a shorted capacitor of polar (Pca21) Hf0.5Zr0.5O2 (001) between N-ended ZrN(111) electrodes, 8 cation planes thick, ordered alloy, rock-salt ZrN strained to fit the film, abrupt single-domain model, polarization counted from cubic fluorite, at the interface that the polarization points toward by r2SCAN+rVV10 (remark: not checked against measurements; the electrode is strained by up to 6.7%; an electrode reconstructed; the film reconstructed here) => surface density of contacts between the film's Hf and the electrode's N 3.8 per nm², d_min(Hf_film–N_electrode) 2.08 Å, average Hf(film)–N(electrode) bond length 2.11 Å, surface density of contacts between the film's Hf and the electrode's Zr 15.1 per nm², d_min(Hf_film–Zr_electrode) 3.00 Å, average Hf(film)–Zr(electrode) bond length 3.67 Å